Calculated properties

Fe6B2P (Immm) was studied in r2SCAN+SOC, where its magnetocrystalline anisotropy coefficient equals 0.053 MJ/m³, its magnetocrystalline energy equals 0.0049 meV per magnetic atom, its magnetocrystalline anisotropy field μ₀H_A equals 0.075 T, its hardness parameter κ equals 0.15 and its upper bound on (BH)_max equals 101 kJ/m³.